Calculated properties

When the (100) surface of Ag2GeS2Te [Imm2] (4.1 Å film) is calculated with HISS (remark: doubtful: it includes the strain energy of another functional's geometry), the surface formation energy is 0.22 J/m². We ran HSE06 hybrid DFT on Pt<sub>2</sub>YBaP<sub>2</sub>(11-20) surface [#164] (10.3 Å film) (remark: doubtful: it includes the strain energy of another functional's geometry) and found that its surface formation energy is 1.16 J/m². When AlIn<sub>2</sub>P<sub>3</sub>(110) surface [#36] (11.9 Å film) is calculated with r2SCAN meta-GGA, the surface formation energy is 0.70 J/m². We ran r²SCAN+SOC on Ag<sub>5</sub>Pt<sub>4</sub>(110) surface [#139] (12.0 Å film) (remark: doubtful: it includes the strain energy of another functional's geometry) and found that its surface formation energy is 1.74 J/m².